Simulation summary

formula & symmetry & system & method & remark & result \\
\hline
CH$_3$O adlayer on Al-terminated Al$_3$Ti(110) & - & A = 1.4 nm² & rev-vdW-DF2 & the surface itself rearranges & work function (8.6 per nm²) 2.21 eV; mean Bader charge per adsorbate (8.6 per nm²) -0.95 e; work function (10.0 per nm²) 2.08 eV; mean Bader charge per adsorbate (10.0 per nm²) -0.94 e \\
monoclinic IGZO (InGaZnO$_4$) & P2/m & W-for-In substitution, cation-ordered supercell, global-minimum configuration found per charge state & DD-r2SCAN & a doubtful state; not checked against measurements & lowest principal value of the elastic dipole (positive if it expands the crystal) (charge +3, Fermi level at the valence band top) -5.3 eV; middle principal value of the elastic dipole (positive if it expands the crystal) (charge +3, Fermi level at the valence band top) 6.8 eV; highest principal value of the elastic dipole (positive if it expands the crystal) (charge +3, Fermi level at the valence band top) 21.4 eV \\
the gas-phase reaction HCl + cyclo[OSiH2OSiH2OSiH2] → HOSiH2OSiH2OSiH2Cl & - & second reactant: a molecular model of a siloxane ring of three Si; surface modeled: silica & transition-state theory with Eckart tunneling on ωB97M-V//ωB97X-D3(BJ) & not checked against measurements; part of the path wasn't followed, so the barrier may be higher & log10 of the reaction probability per collision (100 °C, high-pressure limit) -15.2; log10 of the reaction probability per collision (200 °C, high-pressure limit) -12.7; log10 of the reaction probability per collision (300 °C, high-pressure limit) -11.0; log10 of the reaction probability per collision (400 °C, high-pressure limit) -9.8 \\
single gas-phase pair of neutral Na and S atoms & - & lowest unrestricted SCF solution located & scalar-relativistic MP2 & unlike r2SCAN's & net number of unpaired spins (0.15 Å apart) 1; net number of unpaired spins (0.25 Å apart) 1 \\
slab model of the monoclinic HfO$_2$ (-101) surface (P21/c, free-standing, 8 cation layers) & - & 3 substitutional (NH)_O per 35 Å² of each surface & r2SCAN+rVV10 & not checked against measurements & surface energy (mean of both faces, relative to the crystal and free NH3 and H2O at 0 K) 3.2 J/m2; energy relative to the bulk monoclinic (P21/c) phase and free NH3 and H2O at 0 K 865.0 meV per cation; energy change from the bare film (per O replaced by NH, taking up NH3 and giving off H2O, negative if favorable) 0.971 eV \\
MoO2Cl2 adsorbed on a free monolayer of MoS2, with one top S in 16 missing & - & coverage 0.72 per nm², intact & RPBE-D3//r2SCAN+rVV10 & not checked against measurements; at best metastable, as a reacted form is lower in r2SCAN+rVV10 & adsorption energy (negative if bound) -0.57 eV \\
gas-phase dissociation LaCl3(OMe2)⁺ → LaCl2(OMe2) + Cl⁺ & - & - & ωB97M-V//ωB97X-D3(BJ) & not checked against measurements & dissociation energy at 0 K 9.04 eV \\
gas-phase ion-pair formation e⁻ + MoO2(OMe) → MoO(OMe)⁺ + O⁻ + e⁻ & - & - & B2GP-PLYP-D3(BJ)//ωB97X-D3(BJ) & not checked against measurements & thermochemical threshold energy at 0 K 12.73 eV \\
reactant complex of the gas-phase oxidative addition Ru(dmbd)(CO)2 + SiH2Cl2 → Ru(SiH2Cl)(dmbd)Cl(CO)2 & - & singlet; dmbd: 2,3-dimethylbutadiene & ωB97M-V//ωB97X-D3(BJ) & not checked against measurements & enthalpy at 298 K relative to the separated reactants -133.4 kJ/mol \\
CH$_3$CHO adsorbed on the Cu(111) surface & - & - & detailed balance with unit sticking on optB88-vdW//rev-vdW-DF2 & the same calculation in rev-vdW-DF2 missed its lab check on binding energies & log10 of the desorption rate constant in s⁻¹ (200 °C) 12.0; log10 of the desorption rate constant in s⁻¹ (300 °C) 12.5; log10 of the desorption rate constant in s⁻¹ (400 °C) 12.9 \\
gas-phase electron-impact dissociative ionization ZrI$_3$ + e⁻ → I⁺ + ZrI$_2$ + 2e⁻ & - & - & r2SCAN-D4//ωB97X-D3(BJ) & not checked against measurements; includes a large, rough spin-orbit shift & thermochemical threshold energy at 0 K 14.12 eV \\
hexagonal niobium disilicide (NbSi$_2$) & P6$_4$22 & (10-11) facet, outer planes as cut: NbSi/Si/Si2/Si at depths of 0.0/0.5/1.2/1.8 Å & rev-vdW-DF2 & not checked against measurements & surface energy (at mid-range chemical potentials) 2.4 J/m2; surface energy (Si-poor limit) 2.5 J/m2; surface energy (Si-rich limit) 2.3 J/m2 \\
orthorhombic Al$_5$V$_2$Ge$_5$ & Cmcm & r²SCAN geometry, a < c < b setting & LAK & - & ballistic conductance per area (across the (001) plane) 0.277 ×10¹⁵ S/m²; ballistic conductance per area (across the (100) plane) 0.203 ×10¹⁵ S/m²; ballistic conductance per area (across the (010) plane) 0.253 ×10¹⁵ S/m²; ballistic conductance per area (across the (110) plane) 0.219 ×10¹⁵ S/m²; ballistic conductance per area (across the (101) plane) 0.226 ×10¹⁵ S/m²; ballistic conductance per area (across the (011) plane) 0.274 ×10¹⁵ S/m² \\
reaction CCH$_2$CHC* + O* → CCHCHC* + OH* on the Rh(211) surface & - & - & harmonic transition-state theory on optB88-vdW//rev-vdW-DF2 & the same calculation in rev-vdW-DF2 missed its lab check on barriers & log10 of the forward rate constant in s⁻¹ (200 °C, per site at unit coverages) 4.4; log10 of the forward rate constant in s⁻¹ (300 °C, per site at unit coverages) 5.9; log10 of the forward rate constant in s⁻¹ (400 °C, per site at unit coverages) 7.0; log10 of the backward rate constant in s⁻¹ (300 °C, per site at unit coverages) 2.3 \\
single gas-phase pair of neutral Cl and Nb atoms & - & lowest electronic state found, classical scattering, repulsive part of the potential, vs. center-of-mass energy & scalar-relativistic LDA & not checked against measurements & momentum-transfer cross section (at 100 eV) 3.92 Å²; momentum-transfer cross section (at 300 eV) 2.40 Å²; momentum-transfer cross section (at 1000 eV) 1.20 Å²; momentum-transfer cross section (at 3000 eV) 0.578 Å² \\
Si(001)-(2×1), otherwise clean, 1 subsurface P atom under the site & - & reaction SiH2* → SiH* + H* (decomposition of an adsorbed fragment; the group's H moves to a surface Si atom that is two bonds from its site) bridging the two atoms of one dimer (Si and Si), surface supercell of 2.36 nm² & RPBE//r2SCAN+rVV10 & not checked against measurements & reaction energy -0.20 eV \\